Within PBEsol at r2SCAN's lattice, the Be_{Si}-P_{Si} associate in 4H-SiC (P63mc) (4H polytype, charge -1, Cs symmetry) is found to have a mean distance from P to 3 C neighbours (for the defect's P) of 1.807 Å.